Simulation summary

r²SCAN run on Hf4CoNi3Si4 (Pm) finished: density = 10.25 g/cm³, mean distance to the nearest neighbour = 2.444 Å, lattice constant a = 6.388 Å, lattice constant b = 3.767 Å, lattice constant c = 7.147 Å, β of the conventional cell = 90.15 °
PBEsol run on tetragonal Al₄Co₅ (I4/mmm, no. 139), -4.5% biaxial strain in the (001) plane finished: energy relative to the unstrained cell = 38.48 meV/atom, mean in-plane stress, positive in tension = -12.35 GPa